DFT results

Task: estimate the r2SCAN+SOC result for AuPdZr₄ (I422).
Answer: theoretical band gap 0.0 eV

Q: What does DFT-LDA give for CsSbCl6 (R-3) (+2.4% biaxial strain in the (0001) plane, other dimensions held)?
A: The energy relative to the unstrained cell is 3.992 meV/atom and the mean in-plane stress, positive in tension is 0.897 GPa.

Task: estimate the AK13 result for Al₂As₄BGa (Amm2) (using the GaAl₂BP₄ cell parameters).
Answer: theoretical band gap 1.1 eV

Q: What does r2SCAN meta-GGA give for AsAuSr₂ (R3̄m)?
A: The theoretical band gap is 0.5 eV.

Q: What does DFT (PBEsol) give for Gd3ScC (Pm-3m)?
A: The volume is 25 Å³/atom.

Task: estimate the r2SCAN meta-GGA result for CaScZn₄ (F4̄3m).
Answer: electron-phonon coupling constant λ 0.353 and electrons' mean free path at 300 K 7.458 nm

Q: What does HSE06 hybrid DFT give for MgNiO₂ (I4₁/amd) (ε_biax = +2% in the (001) plane, all other strains zero) (remark: not the ground state)?
A: The largest spin moment on one atom is 1.752 μB, the energy relative to the unstrained cell is 9.648 meV/atom and the mean in-plane stress, positive in tension is 7.919 GPa.

Q: What does WC give for scheelite-type MoO₄Sr (I4₁/a) (remark: doubtful: it includes the strain energy of another functional's geometry)?
A: The energy of formation is -2.7 eV/atom.
Experiment gives MoO4Sr (I41/a) a formation enthalpy of -371.3 kcal/mol (298 K).

Q: What does HSE06 hybrid DFT give for ordered KCuSe₀.₇₅S₀.₂₅ (Imm2)?
A: The density is 3.915 g/cm³, the mean distance to the nearest neighbour is 2.694 Å, the lattice constant a is 4.150 Å, the lattice constant b is 19.30 Å, the lattice constant c is 7.195 Å and the mean distance from Se to its 3 nearest neighbours is 2.421 Å.

Q: What does r2SCAN+rVV10 give for PbCd3Se3Te (Pmm2) (-1.5% biaxial strain in the (010) plane)?
A: The energy relative to the unstrained cell is 1.889 meV/atom and the mean in-plane stress, positive in tension is -0.603 GPa.

Q: What does DFT (PBEsol) give for GePbSi₈ (R3m)?
A: The bulk modulus is 79 GPa.

Q: What does HSE12 give for CaZnSn (F-43m)?
A: The theoretical band gap is 0.0 eV.

Task: estimate the r2SCAN meta-GGA result for LiBaSH (P4/nmm).
Answer: energy of formation -1.3 eV/atom

Q: What does r2SCAN meta-GGA give for PdSb₃Zr₂ (P4̄m2) (ε_biax = +3% in the (001) plane, all other strains zero)?
A: The mean distance to the nearest neighbour is 2.986 Å, the shortest distance from Zr to its first shell of neighbours is 3.039 Å and the longest distance from Zr to its first shell of neighbours is 3.149 Å.

Q: What does DFT (PBEsol) give for LaRh₂Y (Pm)?
A: The volume is 21 Å³/atom.

Q: What does DFT-LDA give for GaS (R3m) (remark: doubtful: it includes the strain energy of another functional's geometry)?
A: The energy of formation is -0.7 eV/atom.
In the lab, GaS (P63/mmc) shows a formation enthalpy of -196 kJ/mol, or -1.02 eV/atom.

Q: What does DFT (PBEsol) give for CuSSb (Pnma) (remark: without LO-TO splitting)?
A: The top optical phonon is 328 cm-1.

Task: estimate the DFT-LDA result for ordered Ag₂HgSiTe₂.₅Se₁.₅ (P1).
Answer: volume 28 Å³/atom

Task: estimate the r2SCAN+D3(BJ)+SOC result for AgCsKSb (P2₁/m).
Answer: energy of formation -0.5 eV/atom

Q: What does DFT (PBEsol) give for Cl₆PdTl₂ (Fm3̄m)?
A: The energy of formation is -0.8 eV/atom.

Task: estimate the rVV10 result for SeTa₂ (P4/nmm) (uniaxial [100] strain of +0.8%).
Answer: lowest optical phonon at the zone centre (negative if imaginary) 43.71 cm⁻¹

Task: estimate the LDA (VWN) result for Ga₂LaMgNi₂ (P3̄m1) (6 GPa).
Answer: density of states within about 0.2 eV of the Fermi level 0.595 states/eV per atom

Task: estimate the DFT (PBEsol) result for ordered CdBe₂S₂.₅Se₀.₅ (R3m).
Answer: theoretical band gap 1.8 eV

Task: estimate the HSE06 hybrid DFT result for Ag2Sc2SSe3 (C2).
Answer: theoretical band gap 2.6 eV